ordered W0.25Mo0.75Te2 (Pmm2, #25) (+1% equibiaxial strain in (010)) was studied in r2SCAN+rVV10, where its E_strain equals 2.398 meV atom⁻¹ and its average in-plane stress (tensile positive) equals 1.507 GPa.
GeSiO4 (Cmmm) (-2% uniaxial strain along [001]) was studied in PBEsol, where its E_strain equals 5.824 meV atom⁻¹ and its stress along the uniaxial loading direction (positive for tension) equals -10.70 GPa.
ilmenite-type MnGeO3 (uniaxial [0001] strain of -2.4%) was studied in SevenNet-l3i5 (machine-learned potential), where its E_strain equals 3.958 meV atom⁻¹ and its stress along the uniaxial loading direction (positive for tension) equals -4.783 GPa.
Ti2ZrHfO8 (Pm, #6) (applied [001]–[010] shear of +3%) was studied in MACE-MPA-0 (machine-learned potential), where its E_strain equals 2.273 meV atom⁻¹ and its shearing stress equals 1.255 GPa.